Calculated properties

crystal, space group, system, theory, average distance from each atom to its closest neighbor [Å], distance between the top and bottom atomic planes of the slab [Å], minimum atomic pair distance r_min [Å]
Sc6Sn2N, Fm-3m, "(111) surface, 15.4 Å film", r²SCAN, 2.413, 13.01, 2.193